First-principles data

Within r2SCAN, Sn2K2O3 [R32, rhombohedral] is found to have a density ρ of 4.06 g/cm^3, a ΔE vs. competing phases of 5 meV per atom and an E_coh per atom of 3.98 eV atom⁻¹. In experiments on Sn2K2O3 (rhombohedral, R-3m), the density is 3.98 g/cm³.
Al2MgS4 [I-4, tetragonal] was studied in r2SCAN+rVV10, where its density ρ equals 2.25 g/cm^3, its ΔE vs. competing phases equals 22 meV per atom and its E_coh per atom equals 4.48 eV atom⁻¹.